| compound | symmetry | method | result | measured |
|---|---|---|---|---|
| Sr2LaF7 | I4 | DFT (r2SCAN) | density 4.95 g/cm³; energy above competing phases 15 meV/atom; cohesive energy 5.70 eV/atom | - |
| BaTiSi3O9 | P-6c2 | DFT (r2SCAN) | density 3.66 g/cm³; energy above competing phases -21 meV/atom; cohesive energy 6.51 eV/atom | density = 3.6 g/cm³ (benitoite, from specific gravity) |
| Mg2ScNbO6 | R3 | r2SCAN+rVV10 | density 4.31 g/cm³; energy above competing phases 20 meV/atom; cohesive energy 6.42 eV/atom | - |
| ZrPtGa | P-62m | DFT (r2SCAN) | density 11.20 g/cm³; energy above competing phases 9 meV/atom; cohesive energy 5.81 eV/atom; states at Fermi level 0.21 per eV per atom | - |
| KTlCl2 | I4/mmm | r2SCAN+rVV10 | density 4.88 g/cm³; energy above competing phases 19 meV/atom; cohesive energy 3.21 eV/atom | - |
| KBi | P4/mmm | vdW-DF-cx | density 5.98 g/cm³; energy above competing phases 17 meV/atom; states at Fermi level 0.39 per eV per atom | - |
| CuS2 | R-3m | DFT (r2SCAN) | density 4.11 g/cm³; energy above competing phases 42 meV/atom; cohesive energy 3.42 eV/atom; states at Fermi level 0.43 per eV per atom | CuS2 (pyrite type, Pa-3): density = 4.24 g/cm³ |
| D023 ZrAl3 | - | DFT (r2SCAN) | density 4.15 g/cm³; energy above competing phases -70 meV/atom; cohesive energy 4.64 eV/atom; states at Fermi level 0.24 per eV per atom | density = 4.1 g/cm³ (tetragonal) |